{"compound": "WRe", "space_group": "R-3m", "system": "at 16 GPa", "method": "PBE+SOC", "remark": "doubtful: it includes the strain energy of another functional's geometry", "enthalpy difference with respect to the CsCl-type structure [meV per atom]": 147.8}